Calculated properties

Q: What does HSE06 give for Sr4MgTe5 in I4/mmm?
A: The calculated band gap is 2.3 eV.